Calculated properties

compound, symmetry, case, functional, AMSET input high-frequency relative permittivity
Ga4Sb2SnTe, "I-42m, #121", -, perturbation theory (r2SCAN), 16.1
2H-S2Sn, "P-3m1, #164", "temperature: 600, bands: hse06, carriers: holes, doping: 19", perturbation theory (r2SCAN), 6.7
kesterite-type Cu2GeS4Zn, -, -, perturbation theory (r2SCAN), 8.2
Cu2Se3SiTeZn, "P1, #1", "temperature: 600, bands: hse06, carriers: electrons, doping: 19", perturbation theory (r2SCAN), 9.0
KSb3O4Cl2, Amm2, -, perturbation theory (r2SCAN), 4.8
Hf2O7Y2 pyrochlore, -, -, perturbation theory (r2SCAN), 4.2
AgInTeSe, Cc, -, perturbation theory (r2SCAN), 9.2
Na3Cd2Cl7 (sodium cadmium chloride), "Cmc21, #36", -, perturbation theory (r2SCAN), 2.9
Ag2MgSiTe4, "I-4, #82", -, perturbation theory (r2SCAN), 7.9
NaCuSe2 (sodium copper selenide), "Pnnm, #58", "temperature: 600, bands: hse06, carriers: holes, doping: 19", perturbation theory (r2SCAN), 11.5
ordered CdSe0.5S0.5, "R3m, #160", -, perturbation theory (r2SCAN), 6.0
LiCuV2O6, R3, "temperature: 300, bands: hse06, carriers: electrons, doping: 19", perturbation theory (r2SCAN+U), 8.9
Sn2SeS, Pmc21, "temperature: 600, bands: hse06, carriers: electrons, doping: 19", perturbation theory (r2SCAN), 13.9
orthorhombic BeN2Si, -, -, perturbation theory (r2SCAN), 4.3
AgGaS2Se2Zn2, "Cm, #8", -, perturbation theory (r2SCAN), 6.6
ordered Mg0.5Hg0.5Te, "R3m, #160", -, perturbation theory (r2SCAN), 8.4
ZnInAsSe, Pmn21, "temperature: 600, bands: hse06, carriers: holes, doping: 19", perturbation theory (r2SCAN), 9.0
CdZn2Se3 (cadmium zinc selenide), "Cc, #9", -, perturbation theory (r2SCAN), 6.5
AsCuGa2Te2, "I-4m2, #119", "temperature: 300, bands: hse06, carriers: holes, doping: 19", perturbation theory (r2SCAN), 12.3
stannite-type CuInSe4Zn2, -, "temperature: 600, bands: hse06, carriers: holes, doping: 19", perturbation theory (r2SCAN), 8.1
arsenopyrite-type AsFeTe, -, -, perturbation theory (r2SCAN), 21.3
Cd2MgSSe2, "Cmc21, #36", -, perturbation theory (r2SCAN), 5.3
AlCdSbTe, "R3m, #160", "temperature: 600, bands: hse06, carriers: electrons, doping: 19", perturbation theory (r2SCAN), 9.0
H2HfS, "R3m, #160", -, perturbation theory (r2SCAN), 14.3